Simulation summary

Q: What does LAK give for trigonal K1.5Na0.5SeO4?
A: The formation energy is -1.62 eV/atom.

Task: estimate the LDA result for Nb3AlC2 (space group #194) (remark: doubtful: it includes the strain energy of another functional's geometry).
Answer: formation energy -0.62 eV/atom

Q: What does PBE give for Ta2O5 (space group Pmmn)?
A: The formation energy is -2.85 eV/atom.
Experimentally, Ta2O5 (phase not stated) has a formation enthalpy of -2099.6 kJ/mol.

Task: estimate the PBEsol result for PbAl2HfO6 (space group #123).
Answer: formation energy -2.62 eV/atom

Q: What does AM05 give for NbPtS4 (space group #10) (remark: doubtful: it includes the strain energy of another functional's geometry)?
A: The formation energy is -0.48 eV/atom.

Task: estimate the LDA result for CdSn3O4 (space group #99) (remark: doubtful: it includes the strain energy of another functional's geometry).
Answer: formation energy -1.32 eV/atom

Task: estimate the PBEsol result for Sn5Pb7Si4 (space group #156).
Answer: formation energy 0.34 eV/atom

Task: estimate the revTPSS result for ordered In0.4Al0.6P0.8As0.2 (space group #160) (remark: doubtful: it includes the strain energy of another functional's geometry).
Answer: formation energy -0.37 eV/atom

Q: What does rSCAN give for ordered In0.75Al0.125Ga0.125P (space group #38) (remark: doubtful: it includes the strain energy of another functional's geometry)?
A: The formation energy is -0.08 eV/atom.

Task: estimate the PBEsol result for ScCu2GaO4 (space group #12).
Answer: formation energy -1.89 eV/atom

Q: What does rVV10 give for GeSb2S4 (space group #160)?
A: The formation energy is -0.35 eV/atom.

Q: What does SevenNet-l3i5 (machine-learned potential) give for sodium cuprate(III) (NaCuO2) (space group #36)?
A: The formation energy is -0.95 eV/atom.

Q: What does PET-OMat-S (machine-learned potential) give for ordered In0.375Al0.625P (space group #8)?
A: The formation energy is -0.47 eV/atom.

Task: estimate the revPBE result for GaAlNP (space group Pmm2) (remark: doubtful: it includes the strain energy of another functional's geometry).
Answer: formation energy -0.38 eV/atom

Task: estimate the optB88-vdW result for ordered Sn0.5Ge0.5Se0.5Te0.5 (space group #99).
Answer: formation energy -0.30 eV/atom

Q: What does PBE+D3(BJ) give for TaMoS3Se (space group #156)?
A: The formation energy is -0.98 eV/atom.

Q: What does PBE give for TiNiCuLi (space group #99)?
A: The formation energy is -0.12 eV/atom.

Q: What does MACE-MPA-0 (machine-learned potential) give for HfNbAlC (space group P-6m2) (P-6m2 order with 0% unlike pairs)?
A: The formation energy is -0.64 eV/atom.

Task: estimate the LDA result for CdPbBi2 (space group #115).
Answer: formation energy 0.08 eV/atom

Q: What does LDA give for TaSbCl (space group #156) (remark: doubtful: it includes the strain energy of another functional's geometry)?
A: The formation energy is -0.52 eV/atom.

Task: estimate the PBEsol result for ordered Mg0.5Zn0.5S0.75Se0.25 (space group #156).
Answer: formation energy -1.03 eV/atom

Q: What does r²SCAN+rVV10 give for TiMoN2 (space group #164)?
A: The formation energy is -1.21 eV/atom.

Task: estimate the PET-OMAD-S (machine-learned potential) result for V2WN3 (space group #190).
Answer: formation energy -1.15 eV/atom

Task: estimate the SevenNet-l3i5 (machine-learned potential) result for cadmium metasilicate (CdSiO3) (space group #12).
Answer: formation energy -1.87 eV/atom
Measurements on CdSiO3 (monoclinic, P21/c) find a formation enthalpy of -1189 kJ/mol (298 K).